Compound & Symmetry & Method & Formation energy [eV/atom] \\
\hline
Ga8Se & I4/mmm & r2SCAN meta-GGA & 0.16 \\